Crystal & Functional & Result \\
\hline
I-42m Cu2CdGeTe4(001) on Fd-3m ZnGa2O4(100) & r2SCAN+rVV10 & shortest distance across the interface 1.89 angstrom; dipole potential step across the interface -1.07 eV \\
zinc(10-10)/ML α-In2Se3 (tetrahedral indium down) & r2SCAN+rVV10 & vacuum level shift on adding the 2D layer 1.265 eV \\